HSE run on BiNiTaO₆ (space group P4₂nm, tetragonal) finished: calculated least direct gap = 2.67 eV, calculated band gap with spin-orbit coupling = 2.64 eV
r2SCAN shifted to the HSE06 gap run on Ca₂LaTaO₆ (space group R3̄, rhombohedral) finished: refractive index at long wavelengths = 1.96, electronic permittivity = 3.85, refractive index at 589 nm = 2.00, birefringence at long wavelengths = 0.018, birefringence at 589 nm = 0.018, Abbe number = 35
r²SCAN run on Li₄NBr (space group R3̄m, rhombohedral) finished: energy of formation = -0.89 eV per atom
r2SCAN+U+rVV10 run on K₂MnInBr₆ (space group P1̄, triclinic) finished: electrons per atom (filled shells, In 5p) = 1.2, electrons per atom (filled shells, Br 4p) = 5.6, band centre from the valence band top (filled shells, Br 4p) = -2.92 eV
r²SCAN run on K₃La₃PuO₈ (space group R3̄m, rhombohedral) finished: energy of formation = -2.98 eV per atom
r²SCAN run on BaV₁₀S₁₆ (space group P1̄, triclinic) finished: elastic constant (C45) = 0.0 GPa, elastic constant (C46) = -0.2 GPa, elastic constant (C56) = 9.7 GPa
r²SCAN run on Rb₂MgH₄ (space group Pnma, orthorhombic) finished: mean electron mass = 0.82 electron masses
r2SCAN+U run on CoMnIO6 (space group P-31c) finished: electron mass (in the ab plane) = 0.76 m_e, electron mass (along c) = 0.77 m_e
r2SCAN+rVV10 run on C₈H₁₆Ba₂O₁₄ (space group P1̄, triclinic) finished: field gradient Vzz (Ba) = -3.66 ×10²¹ V/m², field gradient's asymmetry (Ba) = 0.56, quadrupole coupling size (Ba) = 20.9 MHz, highest NQR line (Ba) = 11.0 MHz
r2SCAN+rVV10 run on Cs₃In₂Cl₆ (space group I4/mmm, tetragonal) finished: nearest neighbours (In–Cl) = 2.69 Å, nearest neighbours (Cs–Cl) = 3.38 Å
HSE run on Na₃NiSc₂O₆ (space group C2/m, monoclinic) finished: calculated least direct gap = 2.17 eV
HSE run on Cs₂RbAs (space group P6₃/mmc, hexagonal) finished: calculated band gap = 0.49 eV